compound, case, method, remark, Q_Bader of Rh (ground state) [e], Bader charge of Rh with the core hole (hole charge included) [e]
adsorbate-free Rh (111) facet, "surface Rh atom (bonded to 9 Rh, and to B of the adsorbate; 0.1 Å below the adsorbate-free surface's top heavy atom) beside intact adsorbed BCl3, coverage 1.01 per nm²", r2SCAN on r2SCAN+rVV10 geometries, "at best metastable, as a reacted form is lower", -0.17, -0.29